Calculated properties

r²SCAN gives Ba2 Nb1 O6 Ru1 (P4/mmm) (+2% (001) biaxial strain) a near-Fermi-level density of states (DOS, window half-width ≈ 0.2 eV) of 0.230 states/eV per atom, a spin polarisation in the vicinity of the Fermi level of -68.81 % and a max. atomic spin moment m_s of 1.027 Bohr magnetons.